r2SCAN ΔSCF on r2SCAN+rVV10 geometries gives a surface Ir atom (bonded to H and 9 Ir, and to C of the adsorbate; 1.2 Å below the adsorbate-free surface's top heavy atom) beside intact adsorbed CH2 on Ir(111), with a quarter layer of O in fcc hollows (2×2) (coverage 0.98 per nm²) (remark: partly dissociated, with a bond stretched by over 18%; at best metastable, as a reacted form is lower) an Ir 4f7/2 binding energy (referenced to the Fermi level, calibrated to one measured line) of 60.56 eV, an E$_{B}$(Ir 4f7/2) − E$_{B}$(substrate Ir 4f7/2) of -0.25 eV, an initial-state component of the Ir 4f7/2 binding energy shift with respect to the substrate line of -0.39 eV and a relaxation contribution to the Ir 4f7/2 chemical shift with respect to the substrate peak of 0.14 eV.